CCSD(T) with measured sublimation enthalpies predicts that the reaction Rh(hfac)(CO)2(g) + 5/4 N2H4(g) → Rh(s) + CF3CHO(g) + 2 HCN(g) + 3 CO(g) + 1/4 N2(g) + 3 HF(g) (hfac: hexafluoroacetylacetonate) has a ΔH_r at 298 K of 0.80 eV.
ωB97M-V with measured sublimation enthalpies gives the reaction Ir(acac)(CO)2(g) + 10 H2O(g) → Ir(s) + 7 CO2(g) + 27/2 H2(g) (acac: acetylacetonate) (remark: this method missed its lab check) a ΔH_r at 298 K of 3.66 eV.
ωB97M(2) with measured sublimation enthalpies gives the reaction Mo(PhMe)2(g) + 3 NH3(g) → Mo(s) + 11/2 C2H4(g) + 3 HCN(g) (remark: the same calculation in ωB97M-V missed its lab check) a ΔH_r at 298 K of 6.56 eV.
ωB97M-V with measured sublimation enthalpies predicts that the reaction Ru(Me-amd)2(CO)2(g) + 4 Zn(C2H5)2(g) → Ru(s) + 4 Zn(g) + 10 C2H4(g) + 4 HCN(g) + 2 CO(g) + 7 H2(g) (Me-amd: N,N'-dimethylacetamidinate) (remark: this method missed its lab check) has a ΔH_r at 298 K of 15.17 eV.
ωB97M(2) with measured sublimation enthalpies and rev-vdW-DF2's formation energy of the solid predicts that the reaction MoCl5(g) + 13/2 SiHCl3(g) → MoSi2(s) + 9/2 SiCl4(g) + 13/2 HCl(g), per MoCl5 consumed (remark: the same calculation in ωB97M-V missed its lab check) has a ΔH_r at 298 K of -1.04 eV.
ωB97M(2) with measured sublimation enthalpies predicts that the reaction Co(acac)3(g) + 15/2 H2(g) → Co(s) + 6 CO(g) + 9 CH4(g) (acac: acetylacetonate) (remark: the same calculation in ωB97M-V missed its lab check) has a ΔH_r at 298 K of -1.44 eV.
ωB97M(2) with measured sublimation enthalpies and rev-vdW-DF2's formation energy of the solid gives the reaction 2 Ni(CH2CHCH2)Cp(g) + SiCl4(g) + 4 H2(g) → Ni2Si(s) + 2 CpH(g) + 2 CH3CHCH2(g) + 4 HCl(g) (remark: the same calculation in ωB97M-V missed its lab check) a ΔH_r at 298 K of 2.18 eV.